Simulation summary

initially bare β-Si3N4(10-10), after adsorbing 13.6 H per nm², 1.32 nm² cell; r2SCAN+rVV10 (remark: a rebuilt layer, which a real surface needn't reach); avg. Bader partial charge prior to modification, surface N binding 1 added H -2.30 e; mean net atomic charge (Bader) after modification, surface N with 1 added H neighbors -2.01 e; mean N–Si back-bond length before modification, for back bonds that stay intact, surface N bonded to 1 of the added H 1.642 Å; mean bond distance from surface N carrying 1 added H to its back-bonded Si neighbours, intact bonds, after modification 1.712 Å
hfac* + H₂O₂* → Hhfac* + OOH* on Cu(111), Hhfac: hexafluoroacetylacetone (enol), hfac: hexafluoroacetylacetonate; rev-vdW-DF2; breaking O-H bond distance at the TS 1.39 Å; TS O···H distance (bond formation) 1.10 Å; magnitude of the imaginary frequency at the transition state in the rigid-slab approximation 51 cm-1; transition-state net Bader charge of the adsorbate -0.79 e; zero-point energy contribution to the forward activation barrier -0.03 eV
InP (indium(III) phosphide) (F-43m, cubic), ordered alloy with B substituting for 1 of 8 In atoms, neutral In7BP8 cell of symmetry F-43m, in shear on (111) along [11-2], other stresses relaxed; DFT (PBEsol); true stress in shear at 1.4% strain 0.38 GPa; true stress in shear at 3.5% strain 0.90 GPa; true stress in shear at 7% strain 1.66 GPa; true stress in shear at 10.5% strain 2.30 GPa; true stress in shear at 14% strain 2.79 GPa; true stress in shear at 17.5% strain 3.17 GPa
beta-gallia (C2/m, monoclinic), complex formed by a Ge substitutional on Ga and a Zn substitutional on Ga, in its lowest form at each charge; DD-r2SCAN (remark: the pair may not be bound; not checked against measurements); (2+/+) double donor level above the valence band 1.05 eV; d(ET − EV)/dp, +2/+1 level -9 meV/GPa; linear pressure coefficient of E_CBM − ε(+2/+1) 54 meV/GPa
HfSiO₄-on-silicon system with (001) substrate orientation, O atom (bonded to 2 Si at 1.61 to 1.68 Å with an angle of 135°; 1.6 Å from the defect's centre; 0.1 Å into the Si from the interface) at a Si dangling bond (backed by two Si and one O) (charge +1; 1.0 Å into the Si from the interface) in a stack; HSE06 ΔSCF (remark: atoms' shifts narrowly missed their lab check; one small model of the interface); O 1s chemical shift relative to the same atom in the absence of the defect 0.78 eV
CH₃C(CH₂)CH₃* dissociating to CH₃C(CH₂)CH₂* + H* on Al/Cu-terminated θ-CuAl₂(101); harmonic transition-state theory on r2SCAN+rVV10//rev-vdW-DF2 (remark: the same calculation in rev-vdW-DF2 missed its lab check on barriers); log10 of the forward rate coefficient in s⁻¹ at 200 °C 7.8; log10 of the forward rate coefficient in s⁻¹ at 300 °C 8.5; log10 of the forward rate coefficient in s⁻¹ at 400 °C 9.1; log10 of the probability of reaction per surface impingement from the gas at 300 °C -2.5
amorphous In-Zn oxide (In:Zn = 1:3), O atom (bonded to 4 Zn; 3.78 Å from the defect) at interstitial H (charge -1; as a hydroxyl; nearest metals Zn at 2.5 Å, In at 2.5 Å, Zn at 2.6 Å, In at 2.7 Å and Zn at 2.7 Å); r2SCAN meta-GGA (remark: not checked against measurements; a learned potential made the glass; it may ionize in a larger cell; metals trap two of the electrons, and in HSE06 such forms are almost never as stable as charge +1; without the cell's charged background, about 0.2 eV higher per unit of positive charge; with the core hole its sign may differ); O 1s BE shift (initial state only) vs. mean O BE of the defect-free film -0.13 eV; initial-state O 1s core-level shift (CLS) from the same atom's binding energy in the pristine structure 0.12 eV
adsorbate-free AlN(10-10), reaction H2 → H* + H* (dissociative adsorption), 0.93 nm² cell; rev-vdW-DF2//r2SCAN+rVV10 (remark: r2SCAN+rVV10 missed its lab check on barriers); Ea from the adsorbed state 0.02 eV; transition state energy with respect to the isolated reactants -0.20 eV; backward reaction barrier 1.05 eV
excess helium atom in a-Ti₄₂Si₈N₅₀, mean over cells, without zero-point energy; PBEsol on rescaled r2SCAN geometries (remark: not checked against measurements; a cell of the glass isn't fully settled; a most stable site has a host atom moved to another place, and a lower one may have been missed; a learned potential made the glass); solution energy at the most stable site per atom, from He gas 0.37 eV
non-crystalline InGaZnO₄ formed by cooling at 270 kelvin per picosecond, In atom (bonded to 5 O and 1 H; to 5 O without the defect; 2.10 Å from the defect) at two interstitial H from a split H2 (charge 0; as one H on metal and a hydroxyl; the metals nearest to either H are Zn at 1.7 Å, In at 2.1 Å, Zn at 2.5 Å, Zn at 2.5 Å and In at 2.7 Å); r2SCAN meta-GGA (remark: not checked against measurements; a learned potential made the glass; with the core hole its sign may differ); In 1s BE shift (initial state only) vs. mean In BE of the defect-free film -0.32 eV; initial-state In 1s core-level shift (CLS) from the same atom's binding energy in the pristine structure -0.09 eV
the gas-phase protolysis Nb((CH3)3CN)(N(CH3)2)3 + (CH3)2NNH2 → Nb(CH3N(CH3)NH)((CH3)3CN)(N(CH3)2)2 + HN(CH3)2; PW6B95-D3(BJ)//ωB97X-D3(BJ) (remark: the same calculation in ωB97M-V missed its lab check on activation energies); enthalpy of the singlet transition state relative to the separated reactants at 298 K 21.5 kJ/mol
non-crystalline In–Ga–Zn oxide with [In]:[Ga]:[Zn] = 5:1:3, O atom (bonded to 4 In; 3.57 Å from the defect) at an O vacancy (charge 0; the missing O was bonded to 4 In; nearest metals In at 1.8 Å, In at 1.9 Å, In at 1.9 Å, In at 3.6 Å and In at 3.7 Å); HSE06 on r2SCAN geometries (remark: such values missed their lab check; a learned potential made the glass; the sign means little, as η is near 1); ¹⁷O C_Q 3.70 MHz
gaseous GeMe3(dmp), name: (3-dimethylaminopropyl)trimethylgermane; binary-encounter-Bethe (BEB) theory on G0W0 levels//ωB97X-D3(BJ) (remark: not checked against measurements); electron-impact ionisation rate coefficient for Maxwellian electrons at kT = 2 eV 8.2e-16 m³/s; electron-impact ionisation rate coefficient for Maxwellian electrons at kT = 3 eV 6.5e-15 m³/s; electron-impact ionisation rate coefficient for Maxwellian electrons at kT = 5 eV 4.2e-14 m³/s; electron-impact ionisation rate coefficient for Maxwellian electrons at kT = 10 eV 2.2e-13 m³/s
α-cristobalite SiO2(101) with 4.9 single silanols per nm², band of the Hf-O stretch of OH bonded to Hf (mixed with the motion of the slab's own bonds; the highest in wavenumber of 3 such; one mode per cell) at the reacting site before the step Hf-O-H* + InMe3 → Hf-O-InMe2* + CH4 (earlier: HfCl4 binds at O-H and loses Cl as HCl, then H2O replaces the grafted group's Cl with OH, releasing HCl (three times)), 1.6 nm² cell; DFT (PBEsol) (remark: not checked against measurements; less sure, as it couples to atoms that were held); infrared intensity per cell for polarization perpendicular to the surface 63 km/mol
Ru(acac)3 adsorbed on Ru(0001) precovered with 5.0 CH3 per nm², 1.59 nm² cell, acac: acetylacetonate; rev-vdW-DF2; internal C-H bond length of the adsorbate 1.16 Å
bare (111)-oriented nickel surface, ordered monolayer of the thiol C6H6S (R-SH → RS* + ½ H2, R = phenyl), 3.21 molecules per nm², 1 per cell; BEEF-vdW on rev-vdW-DF2 geometries (remark: not checked against measurements; a ring has leant over, and binds through its carbons); monolayer formation energy per molecule from the uncoated substrate and the vapor (negative values favorable) -0.98 eV